DFT results

crystal; space group; theory; mean distance from P to its 7 nearest neighbours [Å]
Ba10As3P3; Amm2; r2SCAN; 3.368